LuScSi2O7 (C2), neutral O vacancy (site 3 of 4), 33-atom supercell, referenced to the pure elements by DFT-PBEsol (remark: doubtful: it includes the strain energy of another functional's geometry) → formation energy 5.69 eV
NiAs-type SnCu (P63/mmc), neutral O interstitial, 32-atom cell, Cu-rich by MACE-MPA-0 (machine-learned potential) → formation energy -0.92 eV
Hf3ZrO8 (P-42m), neutral Hf vacancy (site 2 of 2), 24-atom cell, from the pure elements by DFT-PBEsol → formation energy 16.77 eV
BiIr2NbS8, neutral Ir vacancy (site 2 of 2) in a sheet, 36-atom supercell, referenced to the pure elements by DFT (LDA) (remark: doubtful: it includes the strain energy of another functional's geometry) → formation energy 4.08 eV
Li2TaNbO6 (R3), neutral antisite Nb on the Li sublattice (site 1 of 2), 40-atom supercell, referenced to the pure elements by PET-OMat-S (machine-learned potential) → formation energy 2.53 eV
TiTaNbC3 (Cm), neutral Ta-on-Ti antisite, under +0.75% of biaxial strain in the (10-10) plane, 24-atom cell, from the pure elements by DFT-r2SCAN → formation energy 0.65 eV
scheelite-type CaZnF4, neutral Zn vacancy, 24-atom supercell, referenced to the pure elements by DFT-PBE (remark: doubtful) → formation energy 8.46 eV
Ag3Sb (Pmmn), neutral Ag vacancy (site 1 of 2), 32-atom supercell, Ag-rich conditions by DFT-PBE → formation energy 0.04 eV
TiMoSi2 (Pmn2_1), neutral Si vacancy (next to 3 Mo, 2 Si and 4 Ti), 32-atom supercell, referenced to the pure elements by DFT-r2SCAN (remark: doubtful: it includes the strain energy of another functional's geometry) → formation energy 2.26 eV
Ge2SnSiO8 (Immm), neutral O vacancy (next to 1 Ge, 1 Si and 1 Sn), 36-atom supercell, referenced to the pure elements by DFT-PBEsol → formation energy 4.51 eV
Cd4S2SeTe (R3m), neutral Cd vacancy (next to 1 S and 3 Se), 32-atom supercell, referenced to the pure elements by DFT-PBEsol → formation energy 2.96 eV
GaAlN2 (P3m1), neutral Ga self-interstitial, 48-atom supercell, referenced to the pure elements by MACE-MPA-0 (machine-learned potential) → formation energy 6.69 eV
TiAg (P4/nmm), neutral C interstitial, 32-atom supercell, Ag-rich conditions by PET-OMAD-S (machine-learned potential) → formation energy -0.46 eV
InTe (Fm-3m), neutral Te vacancy, 32-atom supercell, Te-rich conditions by MACE-MPA-0 (machine-learned potential) → formation energy 1.15 eV
TiZrN2 (P4/mmm), neutral N vacancy (next to 4 Ti and 2 Zr), 32-atom supercell, referenced to the pure elements by DFT-PBEsol → formation energy 2.83 eV
CdZnTe2 (P-4m2), neutral O interstitial, 32-atom supercell, referenced to the pure elements by SevenNet-0 (machine-learned potential) → formation energy -0.34 eV
Si2TeS3 (C2), neutral S vacancy (site 1 of 2), 36-atom cell, from the pure elements by PET-OMAD-S+D3(BJ) (machine-learned potential) (remark: doubtful: it relaxed to a cell whose proportions differ from the given one's by over 8%) → formation energy 2.28 eV
W2GeSi3 (Amm2), neutral Si vacancy (next to 5 Si and 5 W), 36-atom supercell, referenced to the pure elements by PET-MAD-S 1.6 (machine-learned potential) → formation energy 1.77 eV
NbW2Mo2C5 (P3m1), neutral antisite W on the Nb sublattice, 40-atom supercell, referenced to the pure elements by DFT-PBEsol → formation energy -0.01 eV
LiB4Ge (Pmmm), neutral Li-on-Ge antisite, 24-atom cell, from the pure elements by DFT (LDA) (remark: doubtful: it includes the strain energy of another functional's geometry) → formation energy -1.45 eV
SnSSe (P3m1), neutral S vacancy (site 1 of 3), 36-atom supercell, referenced to the pure elements by SevenNet-0 (machine-learned potential) (remark: doubtful: it includes the strain energy of another functional's geometry) → formation energy 1.10 eV
tetragonal BaFe2As2 (I4/mmm), neutral Ba vacancy, 25-atom supercell, referenced to the pure elements by DFT (LDA) (remark: doubtful: it includes the strain energy of another functional's geometry) → formation energy 3.38 eV
orthorhombic W2C, neutral C self-interstitial, 24-atom supercell, W-rich conditions by DFT-PBEsol → formation energy 1.84 eV
LiRhAl2 (I4/mmm), neutral Rh vacancy, (001) biaxial strain ε = +2%, 32-atom cell, relative to the pure elements by DFT-PBE → formation energy 3.15 eV